orthorhombic ScAsSe (Pnma), (001) facet, thickness t = 4.5 Å; HISS; theoretical direct band gap 1.562 eV
triclinic barium iodide BaI4 (P-1), (010) facet, thickness t = 15.7 Å; HSE06; theoretical direct band gap 2.329 eV